Computed values

Compound & Symmetry & Method & Electronic DOS in a window of about ±0.4 eV centered on the Fermi energy [states/eV per atom] \\
\hline
Ba$_2$Zn$_2$Al intermetallic & C2/m, no. 12 & LDA & 0.696 \\